Simulation summary

Compound, Space group, Method, Magnetic moment [μB per atom]
Pa1 Rb2 Se6 Ta1, P-6m2, r²SCAN, 0.00
Co1 In1 O3, P6_3mc, r2SCAN+U, 0.00
Gd1 S1 Se1, Cmce, r2SCAN+D3, 0.00
Tl8TeSe3, P-4, PBE, 0.00
Br3 Fe1 N1 O1, Cc, r²SCAN, 0.00
B1 Eu1 In1 S4, Ama2, r2SCAN+rVV10, 0.00
Li5 Sb1 Te1, P4/mmm, PBE, 0.00
Ag2 C1 O5, Imm2, r²SCAN, 0.00